{"compound": "hexagonal Nb2CrFe3", "space_group": "P63/mmc, #194", "method": "MACE-MPA-0 (machine-learned potential)", "remark": "without LO-TO splitting", "highest optical phonon frequency at Γ [cm⁻¹]": 274}